Calculated properties

monoclinic ordered Ga<sub>0.5</sub>Al<sub>0.5</sub>Sb [P2/m, no. 10] by DFT-PBEsol -> volume per atom 29.4 Å3/atom